Computed values

formula; space group; case; method; remark; result
ordered CdS0.5Se0.5; No. 122; neutral point defect Se_S, 40-site supercell, all Δμ = 0 relative to the elemental phases; PET-OMat-S (machine-learned potential); -; ΔE_f 0.06 eV
Y3NiIn5; -; (10-10) film, about 13 Å thick (on the ordered crystal's own axes), with Ga for the outermost In; DFT (PBEsol); -; density of states N(E) averaged over approximately E_F ± 0.2 eV 0.563 states/eV per atom
PtHfSe3Te; No. 8; sheet, number of layers: 2; r2SCAN+D3(BJ); doubtful; CBM depth below vacuum 4.71 eV
Fe8Co2Ni5Pt; Fmm2; close pair; r2SCAN+rVV10; -; "density of states N(E) averaged over approximately E_F ± 0.4 eV 0.734 states/eV per atom; spin polarization P close to the Fermi level -63.33 %; net spin magnetic moment per cell 60.98 μB; largest atomic spin magnetic moment 3.081 μB"
Cr7Co; Im-3m; far pair; PBEsol+DMFT; -; "largest local d moment surviving at long times in the paramagnet 0.961 μB; maximum short-time (τ = 0) d-shell moment 2.133 μB"
V4InAlC2; P-6m2; neutral Al-on-V antisite (site 2 of 2), 32-atom cell; DFT (PBEsol); -; density of states N(E) averaged over approximately E_F ± 0.4 eV 0.559 states/eV per atom
HfSnS3Se; Imm2; -; DFT (PBEsol); without LO-TO splitting; ω_max(Γ) 319 1/cm
CdHgSSe; P3m1; neutral Hg vacancy (next to 3 S and 1 Se), 36-atom cell, from the pure elements; r2SCAN+D4; -; ΔE_f 2.55 eV
Zr2CuS4; I41/amd; Zn substituting for Cu, 1 in 4; DFT (PBEsol); -; density of states N(E) averaged over approximately E_F ± 0.4 eV 0.391 states/eV per atom
GaCu2LaGe; No. 129; -; r2SCAN+SOC; -; formation energy from the elements -0.57 eV per atom
Al4TaTi; No. 119; neutral point defect v_Ta, 24 atoms per supercell; r2SCAN meta-GGA; -; "avg. 1NN radial relaxation around the defect (+ outward, − inward) -0.024 angstrom; largest displacement of a host atom 0.065 angstrom"
Ga7Cu2Sr3(100) slab; No. 12; 4.6 Å thick layer; HSE06 hybrid DFT; -; vacuum work function 3.22 eV
CoVGe(100) slab; No. 62; 6.0 Å thick layer; HSE06 hybrid DFT; -; calculated energy gap 0.00 eV
Sn4Cu2Ag(10-11) slab; No. 166; 11.2 Å thick layer; SOGGA; doubtful; density of states N(E) averaged over approximately E_F ± 0.2 eV 0.442 states/eV per atom
C; No. 166; point defect Ge_C (site 2 of 2), site fraction 1/52; rVV10; -; calculated occupied-unoccupied gap 0.000 eV
CoMn2Cr; No. 225; point defect Fe_Co, site fraction 1/8; r2SCAN meta-GGA; doubtful; "a-axis lattice constant 5.870 angstrom; mean dopant–neighbour distance over the 8 closest atoms 2.533 angstrom; relative change in mean atomic volume -0.506 %"